Q: What does DFT-r2SCAN give for one N atom replacing one O atom in a-InGaZnO₄ at a reduced density of 4.75 g/cm³ (threefold O site in the pristine host, with Ga at 1.83 Å and In at 2.10 and 2.21 Å) (remark: a learned potential made the glass; not checked against measurements, and a related check on crystals missed; one site in one model)?
A: The transition level (+/-) above E_v is 0.63 eV.

Q: What does DFT-r2SCAN give for O_i defect in amorphous In-Ga-Zn oxide, cation ratio In:Ga:Zn = 1:1:2 (at a site where it rests at charge 0 as a peroxide ion, with O bonded to Ga at 2.14 Å, Zn at 2.16 Å, In at 2.22 Å, and O bonded to Ga at 1.91 Å, Zn at 2.10 Å, Zn at 2.11 Å) (remark: a learned potential made the glass; not checked against measurements, and a related check on crystals missed; one site in one model)?
A: The transition level (0/2-) above E_v is 0.62 eV.

Q: What does DD-r²SCAN give for Agᵢ in β-N₄Si₃ (total magnetic moment 0 μB for q = +1 and 1 μB for q = 0)?
A: The donor level (+/0) above E_v is 5.19 eV and the donor level (+/0) below E_c is 1.76 eV.

Task: estimate the DFT-r2SCAN result for Oᵢ in bixbyite In₂O₃ (energetically preferred configuration in each charge state) (remark: one charge would lose its carrier to a band; not checked against measurements).
Answer: double donor level (2+/+) above E_v -0.26 eV, linear pressure coefficient of ε(+2/+1) − E_VBM -14 meV/GPa and pressure coefficient of E_C − ε(+2/+1) 48 meV/GPa

Q: What does r²SCAN+rVV10 with HSE06 band edges give for Ca on B's site in h-BN (P63/mmc) (remark: the host's gap may be too narrow; this method missed its lab check)?
A: The donor level (+/0) above E_v is 1.47 eV, the donor level (+/0) below E_c is 4.05 eV, the acceptor level (0/-) above E_v is 2.48 eV and the acceptor level (0/-) below E_c is 3.03 eV.

Task: estimate the dielectric-dependent range-separated hybrid r²SCAN result for O on Se's site beside a vacancy of Se in the same plane in free-standing monolayer 2H-MoSe2 (remark: a charge is only barely stable; such values missed their lab check).
Answer: donor level (+/0) above E_v 0.09 eV, donor level (+/0) below E_c 2.35 eV and vacuum-aligned ε(+1/0) -5.90 eV

Task: estimate the DFT-r2SCAN result for a nearest-neighbor Ti_Al–Hᵢ pair in wurtzite AlN (P6₃mc) (energetically preferred configuration in each charge state) (remark: not checked against measurements).
Answer: acceptor level (0/-) above E_v 3.80 eV, linear pressure coefficient of ε(0/-1) − E_VBM 17 meV/GPa and pressure coefficient of E_C − ε(0/-1) 25 meV/GPa

Q: What does r²SCAN+rVV10 give for intralayer Ti interstitial in free-standing monolayer 2H-WSe₂ (remark: the same atoms are lower as another defect; such values missed their lab check)?
A: The double acceptor level (-/2-) above E_v is 2.33 eV, the double acceptor level (-/2-) below E_c is -0.63 eV and the vacuum-aligned ε(-1/-2) is -3.01 eV.

Q: What does r²SCAN+rVV10 give for free-standing SnO monolayer with In at the Sn site (remark: such values missed their lab check)?
A: The donor level (+/0) above E_v is 0.23 eV, the donor level (+/0) below E_c is 3.18 eV, the vacuum-aligned ε(+1/0) is -5.62 eV, the acceptor level (0/-) above E_v is 1.55 eV, the acceptor level (0/-) below E_c is 1.87 eV and the vacuum-aligned ε(0/-1) is -4.30 eV.

Task: estimate the DFT-HSE06 result for free-standing InSe monolayer with Sb at the In site (remark: such values missed their lab check).
Answer: double donor level (2+/+) above E_v 0.33 eV, double donor level (2+/+) below E_c 1.94 eV, vacuum-aligned ε(+2/+1) -6.10 eV, donor level (+/0) above E_v 0.83 eV, donor level (+/0) below E_c 1.44 eV and vacuum-aligned ε(+1/0) -5.61 eV

Q: What does DFT-HSE06 give for Cᵢ in monoclinic O₂Zr (energetically preferred configuration in each charge state) (remark: not checked against measurements)?
A: The transition level (4+/2+) above E_v is 2.47 eV, the linear pressure coefficient of ε(+4/+2) − E_VBM is -30 meV/GPa and the pressure coefficient of E_C − ε(+4/+2) is 26 meV/GPa.

Task: estimate the DFT-HSE06 result for a vacancy of O next to a vacancy of O in β-Ga2O3 (C2/m) (in its lowest form at each charge) (remark: its two charges lie on unlike sites or axes; not checked against measurements).
Answer: transition level (2+/0) above E_v 2.96 eV, linear pressure coefficient of ε(+2/0) − E_VBM -15 meV/GPa and pressure coefficient of E_C − ε(+2/0) 62 meV/GPa

Q: What does DD-RSH-CAM give for Moᵢ in cubic CdS (F4̄3m) (remark: a lower state may be missing; less sure for a partly filled d or f shell; this method missed its lab check)?
A: The transition level (4+/3+) above E_v is 0.38 eV, the transition level (4+/3+) below E_c is 2.30 eV, the triple donor level (3+/2+) above E_v is 1.35 eV, the triple donor level (3+/2+) below E_c is 1.33 eV, the double donor level (2+/+) above E_v is 1.77 eV and the double donor level (2+/+) below E_c is 0.91 eV.

Task: estimate the DFT-HSE06 result for Cu_Hf in HfO₂ (Pca2₁) (remark: less sure for a partly filled d or f shell; the host's gap may be too narrow; this method missed its lab check).
Answer: transition level (+/-) above E_v 1.19 eV, transition level (+/-) below E_c 4.88 eV, double acceptor level (-/2-) above E_v 1.47 eV, double acceptor level (-/2-) below E_c 4.60 eV, triple acceptor level (2-/3-) above E_v 4.18 eV and triple acceptor level (2-/3-) below E_c 1.89 eV

Task: estimate the DFT-HSE06 result for Rhᵢ in sapphire (Al₂O₃) (total magnetization (μB): 0 for q = +3, 1 for q = +2, metastable minimum for q = +2).
Answer: triple donor level (3+/2+) above E_v 3.68 eV and triple donor level (3+/2+) below E_c 4.43 eV

Task: estimate the DD-r²SCAN result for a nearest-neighbor B_Ge–Hᵢ pair in zinc-blende GeSi (F4̄3m) (ordered alloy, ground-state structure in each charge state) (remark: the pair may not be bound; not checked against measurements).
Answer: transition level (0/2-) above E_v 0.93 eV, linear pressure coefficient of ε(0/-2) − E_VBM -29 meV/GPa and pressure coefficient of E_C − ε(0/-2) 13 meV/GPa

Q: What does DD-r²SCAN give for a nearest-neighbor Cᵢ–Fᵢ pair in diamond cubic Si (Fd3̄m) (energetically preferred configuration in each charge state)?
A: The acceptor level (0/-) above E_v is 0.70 eV, the linear pressure coefficient of ε(0/-1) − E_VBM is -11 meV/GPa and the pressure coefficient of E_C − ε(0/-1) is -6 meV/GPa.

Task: estimate the DD-r²SCAN result for Be_C in diamond (C) (energetically preferred configuration in each charge state) (remark: the spin is unsure).
Answer: acceptor level (0/-) above E_v 1.17 eV, linear pressure coefficient of ε(0/-1) − E_VBM -1 meV/GPa and pressure coefficient of E_C − ε(0/-1) 6 meV/GPa

Task: estimate the rev-vdW-DF2 result for Ge on W's site in free-standing monolayer 2H-WS2 (remark: such values missed their lab check).
Answer: double acceptor level (-/2-) above E_v 1.86 eV, double acceptor level (-/2-) below E_c 0.00 eV and vacuum-aligned ε(-1/-2) -4.06 eV

Q: What does r²SCAN with HSE06 band edges + a polaron self-interaction correction give for As on N's site in GaAl7N8 (Cm) (an ordered alloy, on the 2a site with 3 Al + 1 Ga neighbours at a mean 1.91 Å) (remark: may be too deep; the host's gap may be too narrow)?
A: The donor level (+/0) above E_v is 1.37 eV and the donor level (+/0) below E_c is 3.86 eV.

Task: estimate the DFT-HSE06 result for N on O's site in amorphous In-Ga-Zn oxide (In:Ga:Zn = 1:1:4) (at an O site originally bonded to Zn at 1.99 Å, Zn at 2.03 Å, Zn at 2.04 Å, Zn at 2.09 Å) (remark: a learned potential made the glass; not checked against measurements, and a related check on crystals missed; one site in one model).
Answer: transition level (+/-) above E_v 1.38 eV

Task: estimate the r²SCAN+rVV10 result for Bi substituting for Se in free-standing monolayer 1T-PtSe₂ (remark: such values missed their lab check).
Answer: donor level (+/0) above E_v 0.08 eV, donor level (+/0) below E_c 1.50 eV, vacuum-aligned ε(+1/0) -5.87 eV, acceptor level (0/-) above E_v 0.85 eV, acceptor level (0/-) below E_c 0.72 eV and vacuum-aligned ε(0/-1) -5.10 eV

Task: estimate the r²SCAN+rVV10 result for Mo-site Ba in free-standing 2H-MoS₂ single layer (remark: the same atoms are lower as another defect; such values missed their lab check).
Answer: donor level (+/0) above E_v 0.09 eV, donor level (+/0) below E_c 1.67 eV, vacuum-aligned ε(+1/0) -6.07 eV, acceptor level (0/-) above E_v 1.05 eV, acceptor level (0/-) below E_c 0.71 eV and vacuum-aligned ε(0/-1) -5.11 eV

Q: What does DFT-r2SCAN give for interstitial C in alpha-quartz SiO2 (P3221) (net spin 0 μB at charge +2 and 1 μB at charge +1) (remark: the same atoms are lower as another defect; one charge is never the lowest (negative U); this method missed its lab check)?
A: The double donor level (2+/+) above E_v is 2.02 eV and the double donor level (2+/+) below E_c is 4.58 eV.